Simulation summary

When CdHgZnS3 (C2) is calculated with PBEsol, the mean atomic volume is 20.3 A^3/atom.